Task: estimate the rev-vdW-DF2 result for Al-terminated NiAl(100) with one Ni atom 1.4 Å below the surface replaced by Ag (remark: metastable, as a structure with a displaced host atom lies lower).
Answer: Δz of Ag from the topmost clean-surface atoms (positive outward) -0.80 angstrom, distance of Ag from the ideal lattice position 0.56 angstrom, Ag–Al nearest-neighbour distance 2.57 angstrom, Ag–Ni nearest-neighbour distance 2.89 angstrom, Bader charge on Ag -1.33 e and maximal displacement magnitude among host atoms 0.39 angstrom